Calculated properties

Formula  Case  Functional  Result
gaseous CuHCl  name: chlorohydridocopper  ωB97M-V//ωB97X-D3(BJ)  Cu 3d component of the MO hosting the attached electron after geometry relaxation of the anion 57 %; Cu 4s component of the MO hosting the attached electron after geometry relaxation of the anion 29 %; H 1s component of the MO hosting the attached electron after geometry relaxation of the anion 12 %; r.m.s. radius of the attached electron's orbital in the geometry-optimised anion 1.3 Å
gaseous CuCl(OH)  name: chloro(hydroxo)copper  ωB97M-V//ωB97X-D3(BJ)  Cu 3d component of the MO hosting the attached electron after geometry relaxation of the anion 61 %; O 2p component of the MO hosting the attached electron after geometry relaxation of the anion 28 %; Cl 3p component of the MO hosting the attached electron after geometry relaxation of the anion 10 %; r.m.s. radius of the attached electron's orbital in the geometry-optimised anion 1.4 Å